Q: What does DFT-PBEsol give for AgTi2 (I4/mmm, tetragonal) (+3% (001) biaxial strain)?
A: The 300 K lattice-scattering resistivity in the basal plane is 23.53 uOhm cm, the e-ph resistivity at 300 K (I ∥ c) is 15.35 uOhm cm, the EPC constant λ is 0.250 and the electronic mean free path at T = 300 K is 8.498 nm.

Q: What does DFT-r2SCAN give for CuPt2 (P-3m1, trigonal)?
A: The 300 K lattice-scattering resistivity in the basal plane is 6.134 uOhm cm, the e-ph resistivity at 300 K (I ∥ c) is 7.620 uOhm cm, the EPC constant λ is 0.292 and the electronic mean free path at T = 300 K is 10.87 nm.

Task: estimate the PET-OMAD-S (machine-learned potential) result for Cu4I3Cl (P-43m, cubic).
Answer: bulk modulus K 50 GPa

Task: estimate the DFT (LDA) result for CdHf2 (I4/mmm, tetragonal).
Answer: density of electronic states g(E) within roughly 0.2 eV on either side of the Fermi level 0.686 states/eV per atom and average Fermi velocity 3.716 10⁵ m/s